Computed values

r²SCAN+rVV10 run on Mo(110) with its terrace covered by 3.6 I per nm², etch step *MoI + *I → MoI2(g) (the Mo is an adatom, and takes I from the terrace), simulation cell with a 1.12 nm² cross-section parallel to the surface (remark: not checked against measurements; other bonds change too) finished: E_rxn to the adsorbed product state = 0.02 eV